First-principles data

* C5H9Br4Hg2NO2 (space group P1): LDA average electron effective mass 0.78 m₀
* CdCoSe2 (space group P-4m2): r2SCAN+rVV10 (remark: not the ground state) average electron effective mass 0.97 m₀
* Ba2 O1 Te1 (space group P4/nmm), -3% biaxial strain in the (001) plane, other dimensions held: r2SCAN average electron effective mass 0.37 m₀
* LaSiNbO6 (space group P-31c): PBEsol average electron effective mass 1.35 m₀
* K2CAs2 (space group C2/m): LAK average electron effective mass 1.16 m₀
* O6 Ra1 Sb2 (space group P-31m): HSE06 average electron effective mass 0.38 m₀
* sodium mercury gallium sulfide NaHg2GaS4 (space group I-42m), +2.25% biaxial strain in the (001) plane: HSE06 average electron effective mass 0.16 m₀
* cubic double perovskite strontium aluminum niobate: HSE06 average electron effective mass 0.87 m₀
* silver aluminum disulfide (space group Pna21), +3% uniaxial strain along [001], other dimensions held: r2SCAN+SOC average electron effective mass 0.24 m₀
* PCl5 (space group P4/nmm): v2-sregTM average electron effective mass 0.59 m₀
* cubic ScPb2TaO6 (space group Fm-3m): HSE06 average electron effective mass 0.28 m₀
* 1T-hafnium disulphide (space group P-3m1): r2SCAN average electron effective mass 0.60 m₀
* PbHg2ZnTe4 (space group I-4): r2SCAN (remark: doubtful) average electron effective mass 0.23 m₀
* CdPb4S5 (space group I4/mmm): LDA average electron effective mass 0.23 m₀
* Be2Mg3Se2Te3 (space group R3m): r2SCAN+rVV10 average electron effective mass 0.25 m₀
* Cd3 Mg3 S4 Se2 (space group C2/m): PBEsol+D3 (remark: doubtful) average electron effective mass 0.25 m₀